According to PBE, trigonal CdMgS2 (No. 156) has a volume of 24.6 Å^3/atom.

At the PBE level, monoclinic Nb4TaP5 (No. 12) shows a volume of 16.4 Å^3/atom.

At the r2SCAN level, cubic Ga4ZnCdO8 (No. 216) (at 20 GPa) shows a volume of 10.1 Å^3/atom.

According to PET-OMat-S (machine-learned potential), orthorhombic Mn3O2F4 (No. 31) has a volume of 12.1 Å^3/atom.

According to MACE-MPA-0 (machine-learned potential), monoclinic GaAlSc2Mg2O8 (No. 6) has a volume of 11.3 Å^3/atom.

At the LDA level, Sn2ZrSiGe4 (Pm) shows a volume of 25.9 Å^3/atom.

At the MACE-MPA-0 (machine-learned potential) level, monoclinic GaIn2P3 (No. 8) shows a volume of 24.7 Å^3/atom.

At the MACE-MPA-0+D3(BJ) (machine-learned potential) level, tetragonal HfAl2BaO6 (No. 121) shows a volume of 10.9 Å^3/atom.